First-principles data

| Compound | Symmetry | System | Functional | Remark | Lowest principal elastic dipole moment at charge 0 (positive sign: defect expands the lattice) [eV] | Middle principal value of the elastic dipole tensor Pij at q = 0 (positive = expands the crystal) [eV] | Largest principal value of the elastic dipole tensor in charge state 0 (positive for lattice expansion) [eV] |
|---|---|---|---|---|---|---|---|
| ZrSiO4 | I41/amd | H interstitial defect complexed with an Al dopant on a Si site, global-minimum configuration found for each charge state | HSEsol | not checked against measurements | 3.6 | 9.1 | 12.6 |